Simulation summary

Task: estimate the r2SCAN ΔSCF on r2SCAN+rVV10 geometries result for a C atom (in C2H6Al; bonded to 3 H and Al) of the adsorbed product of the step AlHMe2 → AlMe2* + H* on bare Mo(110) surface (areal coverage of 0.89 per square nanometer) (remark: its lab check passed, but had no case like this; the product may have lower forms).
Answer: core-level C 1s binding energy (from the Fermi level, calibrated to one measured line) 283.31 eV

Task: estimate the RPBE ΔSCF on r2SCAN+rVV10 geometries result for a C atom (in C3H9Si; bonded to 3 H and Si) of reacted SiMe3Cl (split into C3H9Si (on Ta) and Cl (on Ta)) on bare Ta(110) surface (areal coverage of 0.81 per square nanometer) (remark: its lab check passed, but had no case like this; other products may be lower).
Answer: core-level C 1s binding energy (from the Fermi level, calibrated to one measured line) 283.88 eV

Q: What does r2SCAN ΔSCF on r2SCAN+rVV10 geometries give for a C atom (bonded to 3 H and C) of intact adsorbed EtOH on bare silicon (111) in the adatom and rest-atom (2×2) reconstruction (areal coverage of 0.65 per square nanometer) (remark: the real surface's full reconstruction is left out)?
A: The core-level C 1s binding energy (from the vacuum level of the adsorbate-free surface, calibrated to one measured line) is 290.67 eV.

Q: What does r2SCAN ΔSCF on r2SCAN+rVV10 geometries give for a C atom (in C2H5S; bonded to 3 H and C) of reacted EtSH (split into C2H5S (on Zr) and H (on O)) on pristine (001) facet of m-ZrO2 (areal coverage of 0.93 per square nanometer) (remark: its lab check passed, but had no case like this; the surface is metastable, as it has a lower form; other products may be lower)?
A: The core-level C 1s binding energy (from the vacuum level of the adsorbate-free surface, calibrated to one measured line) is 289.94 eV.

Task: estimate the HSE06 ΔSCF on r2SCAN+rVV10 geometries result for a C atom (in C12H33HfN4; bonded to 2 H, N and C; C-N 1.45 Å, C-C 1.52 Å; one of 3 alike) of reacted Hf(NEtMe)4 (turned into C12H33HfN4 (with H from the slab, on O)) on amorphous HfO2 with 6.7 OH per nm² (coverage 0.42 per nm²) (remark: its lab check passed, but had no case like this; one small patch, and a learned potential made the glass; other products may be lower).
Answer: core-level C 1s binding energy (from the vacuum level of the adsorbate-free surface, calibrated to one measured line) 289.95 eV

Q: What does r2SCAN ΔSCF on r2SCAN+rVV10 geometries give for a C atom (bonded to 3 H and Al; one of 2 alike) of intact adsorbed AlMe2(OiPr) on (0001) surface of β-Si3N4 with OH and NH coverages of 6.0 and 6.0 nm⁻² (areal coverage of 0.67 per square nanometer) (remark: its lab check passed, but had no case like this; the surface is metastable, as it has a lower form)?
A: The core-level C 1s binding energy (from the vacuum level of the adsorbate-free surface, calibrated to one measured line) is 288.43 eV.

Q: What does HSE06 ΔSCF on r2SCAN+rVV10 geometries give for a C atom (bonded to 3 H and N; one of 6 alike) of intact adsorbed ZrCp(NMe2)3 on a-Al2O3 (7.2 OH/nm²) (areal coverage of 0.45 per square nanometer) (remark: its lab check passed, but had no case like this; one small patch, and a learned potential made the glass; the surface is metastable, as it has a lower form; at best metastable, as a reacted form is lower; a bond of the surface opens)?
A: The core-level C 1s binding energy (from the vacuum level of the adsorbate-free surface, calibrated to one measured line) is 290.85 eV.

Task: estimate the r2SCAN ΔSCF on r2SCAN+rVV10 geometries result for a C atom (in C2H6Al; bonded to 3 H and Al; C-Al 1.95 Å) of the adsorbed product of the step O-H* + AlMe3 → O-AlMe2* + CH4 on hydroxylated anatase TiO2(001) surface (4.7 terminal OH/nm²) (areal coverage of 0.78 per square nanometer) (remark: its lab check passed, but had no case like this; the real surface's full reconstruction is left out; the product may have lower forms).
Answer: core-level C 1s binding energy (from the vacuum level of the adsorbate-free surface, calibrated to one measured line) 288.02 eV